Simulation summary

| compound | case | theory | remark | ε_r along a between E = −1 and +1 MV/cm | field-induced polarization along a at 1 MV/cm [μC cm⁻²] | energy storage density at 1 MV/cm along the a axis [J/cm³] |
|---|---|---|---|---|---|---|
| anatase-phase TiO2 with 1 Gd substituted for Ti and 1 H inserted interstitially in a cell of 16 formula units | lowest-energy arrangement found, stress-free, space group Pm, axes of the ideal anatase cell with a ≤ b, single domain at 0 K, clamped strain | r2SCAN+rVV10 with PBEsol's Born charges and ε∞ | this method missed its lab check; functionals disagree on whether it's polar | 53.8 | 4.67 | 2.31 |